[DFT-HSE06] AlGa3Se6 (#8): mixing enthalpy with respect to I41md Ga2Se3 and I41md Al2Se3 = 1.034 meV atom⁻¹